DFT results

| compound | system | functional | remark | result |
|---|---|---|---|---|
| an O vacancy near the interface of SiO2 on Si3N4 | 5.1 Å into the amorphous SiO2 from interface 1, at a site bonded to 2 Si | TASK | one site in one model; includes a wider rearrangement of the stack; not converged with the cell's size; the same calculation in HSE06 missed its lab check | effective correlation energy U (charge +1) 0.17 eV |
| AlB2-type titanium diboride | cell and coordinates from the r²SCAN meta-GGA | LAK + Boltzmann transport with a constant relaxation time | the same calculation in r2SCAN missed its lab check on Hall coefficients for a constant mean free path | ordinary weak-field Hall coefficient at 295 K (negative if electron-like) (field along a) -28.0 ×10⁻¹⁰ m³/C; ordinary weak-field Hall coefficient at 295 K (negative if electron-like) (field along c) -18.5 ×10⁻¹⁰ m³/C; ordinary weak-field Hall coefficient at 295 K (negative if electron-like) (averaged over directions) -24.8 ×10⁻¹⁰ m³/C |
| zinc-blende Si₀.₅Ge₀.₅ | V_Si–C_Si complex, an ordered alloy, charge -1, spin 1/2, about Cs symmetry, nucleus: Si with 4 Ge at 2.39 to 2.50 Å, 4.29 Å from the atom with the most spin, mean of 2 alike | DD-PBE0 on HSE06 geometries | the ground state is unsure; may be spin-contaminated | net spin on the atom (in its Voronoi cell) -0.002 electrons |
| first transition state in the aqueous cleavage of the Si-N bond of Si(NH2)2F-NH2 (a cluster model of silicon nitride) by F⁻ | 3 further explicit waters, etchant at 1 mol/L, associative path; at this point: Si-O forms | ωB97M-V/SMD//B3LYP-D4 | - | Si-N Wiberg bond order (bond to the leaving group) 0.82; intrinsic atomic orbital charge on the central Si 1.85 e; intrinsic atomic orbital charge on the leaving N -1.06 e; Si-O Wiberg bond order (forming bond) 0.10 |